Computed values

Calculations on Sr10Ni5O19 (C2/m) with r2SCAN yield a bulk modulus of 124 GPa.
With r2SCAN+rVV10, we obtain for LaHgBi2 (P4/mmm) a bulk modulus of 57 GPa.
Calculations on HfTi3C4 (Pm-3m) with r2SCAN+rVV10 yield a bulk modulus of 257 GPa.
Calculations on In8SeS5Cl6 (P31m) with r2SCAN+rVV10 yield a bulk modulus of 24 GPa.
With r2SCAN, we obtain for Mn4GeS8 (F222) a bulk modulus of 26 GPa.
Calculations on Na4MgNiTi2O8 (P4/mmm) with r2SCAN+U yield a bulk modulus of 101 GPa.
Calculations on MnTiO4 (Cmmm) with r2SCAN+U yield a bulk modulus of 240 GPa.
With r2SCAN, we obtain for ZrSi2-type LuGe2 a bulk modulus of 81 GPa.
With PBEsol, we obtain for YPd2Si (Pnma) a bulk modulus of 142 GPa.
Calculations on Hf2Zr2WC5 (P63/mmc) with r2SCAN yield a bulk modulus of 267 GPa.
With r2SCAN+rVV10, we obtain for Li2Sr2AgAsTe2 (P63/mmc) a bulk modulus of 41 GPa.
Calculations on LaY8Mn7O24 (P-1) with r2SCAN+U yield a bulk modulus of 158 GPa.